vdW-DF2 gives fluorine adatom on the clean TaC (100) surface (coverage 0.78 per nm²) (remark: the same calculation in r2SCAN+rVV10 missed its lab check) an adsorption energy (negative if bound) of -5.41 eV and an adsorption energy (against half a free F2 molecule) of -4.49 eV. RPBE-D3//r²SCAN+rVV10 predicts that BCl3 on amorphous SiO2 bearing 2.1 nm⁻² –OSi(CH3)3 and 2.1 nm⁻² OH (coverage 0.69 per nm², intact) (remark: not checked against measurements; distant slab atoms move, so it may depend on the cell's size; one small patch, and a learned potential made the glass; the surface is metastable, as it has a lower form; at best metastable, as a reacted form is lower in r2SCAN+rVV10) has an adsorption energy (negative if bound) of -0.39 eV. HSE06-D3//r²SCAN+rVV10 gives C2H4 at the mono-H-terminated Si(111) surface, one H per topmost Si (coverage 0.87 per nm², intact) (remark: not checked against measurements; at best metastable, as a reacted form is lower in r2SCAN+rVV10) an adsorption energy (negative if bound) of -0.19 eV. r²SCAN+rVV10//rev-vdW-DF2 predicts that MoO2Cl2 on CH3-precovered Mo(321) (7.2 CH3/nm²) (1.11 nm² cell) (remark: the same calculation in rev-vdW-DF2 missed its lab check on clean surfaces; the layer rearranges into a higher form than its reference, and a lower one may exist; the search may have missed a lower arrangement of the layer) has an adsorption energy (negative if bound) of -4.23 eV. r²SCAN+rVV10 gives SiH2Cl2 on Ru(0001)-(1×1)-H with H in fcc hollow sites (coverage 0.99 per nm², intact) (remark: not checked against measurements) an adsorption energy (negative if bound) of -0.38 eV. ωB97M-V//r²SCAN+rVV10 predicts that Hf(MeCp)2Me(OMe) adsorbed on hydroxylated monoclinic ZrO2(-111), with 4.5 bridging OH per nm² (coverage 0.75 per nm², intact) (remark: not checked against measurements) has an adsorption energy (negative if bound) of -1.86 eV. r²SCAN+rVV10 gives SiCl4 on bare θ-phase TaN(0001) terminating in Ta (coverage 1.12 per nm², intact) (remark: this method missed its lab check; the surface is metastable, as it has a lower form; at best metastable, as a reacted form is lower in r2SCAN+rVV10) an adsorption energy (negative if bound) of -0.79 eV. HSE06-D3//r²SCAN+rVV10 gives AlCl3 adsorbed on Si0.5Ge0.5(100), with OH on each dimer's Si and H on its Ge, on alternate sides of the row (coverage 0.82 per nm², intact) (remark: not checked against measurements; one random arrangement of the alloy; counts from the monomer, though the vapour can be largely dimers) an adsorption energy (negative if bound) of -1.99 eV. rev-vdW-DF2//r²SCAN+rVV10 gives H2O2 adsorbed on bare InP(110) (coverage 0.68 per nm², intact) (remark: the same calculation in r2SCAN+rVV10 missed its lab check; at best metastable, as a reacted form is lower in r2SCAN+rVV10) an adsorption energy (negative if bound) of -0.82 eV. HSE06-D3//r²SCAN+rVV10 predicts that (3-dimethylaminopropyl)dimethylindium adsorbed on bare amorphous InGaZnO4 (coverage 0.86 per nm², intact) (remark: not checked against measurements; partly dissociated, with a bond stretched by over 18%; one small patch, and a learned potential made the glass; at best metastable, as a reacted form is lower in r2SCAN+rVV10) has an adsorption energy (negative if bound) of -2.04 eV. rev-vdW-DF2//r²SCAN+rVV10 gives ZrCp(NMe2)3 adsorbed on hydroxylated monoclinic HfO2(-111), with 2.3 terminal OH and 2.3 bridging OH per nm² (coverage 0.76 per nm², intact) (remark: not checked against measurements) an adsorption energy (negative if bound) of -1.15 eV. optB88-vdW//rev-vdW-DF2 gives SiF3I adsorbed on Ni-terminated δ-Ni2Si(100) (axes b < a < c) (remark: the same calculation in rev-vdW-DF2 missed its lab check) an adsorption energy (negative if bound) of -0.85 eV and a formation energy (against HF(g), SiH4(g), HI(g) and H2(g)) of -5.44 eV.